- Mg2V2IBr7 (Cm): HSE06+D3(BJ) (remark: not the ground state) magnetization M 0.50 μB per atom
- Cr3Sb8W (P422, no. 89), ε_biax = -2.4% in the (110) plane: optB88-vdW magnetization M 0.65 μB per atom
- Nb3CoAl3Ga2 (P-62m): DFT-HSE06 magnetization M 0.16 μB per atom
- CoO8Rh3 (R-3m, no. 166): DFT-r2SCAN magnetization M 0.17 μB per atom